crystal	symmetry	system	method	remark	result	observed
V5W4Ru	P4/mmm	-	SevenNet-0 (machine-learned potential)	without LO-TO splitting	highest zone-center phonon 251 cm⁻¹	-
Sc3AlO	Pm-3m	neutral B interstitial, 40-atom cell	PBEsol	-	density of states within about 0.4 eV of the Fermi level 0.596 states/eV per atom	-
Tl2MgSiTe4(100)	I-42m, no. 121	8.3 Å film	PBEsol	-	surface energy 0.19 J/m²	-
MgCaSb2	-	film, in (100) orientation,, about 9 Å thick ({100} on the underlying tetragonal axes), with Cd for the outermost Mg	LDA	-	electron affinity 4.10 eV	-
fluorite-type In2Pt	-	substitutional Au on the In site, 1 in 16	PBEsol	-	density of states within about 0.4 eV of the Fermi level 0.389 states/eV per atom	-
CuAg2Mg	Fmmm, no. 69	-	SevenNet-l3i5 (machine-learned potential)	-	volume 16.5 Å³ per atom	-
CoCu4Al5	C2/m	(010) surface, 4.0 Å film	r²SCAN	-	magnetic moment 0.11 μB per atom	-
tetragonal ZrO2	-	substitutional Zn on the Zr site, 1 in 8	HISS	-	calculated widest gap near the Fermi level 5.029 eV; calculated gap between filled and empty levels 0.000 eV; net spin moment of the cell 2 μB; largest spin moment on one atom 0.334 μB	undoped ZrO2 (tetragonal, P42/nmc): band gap = 5.8 eV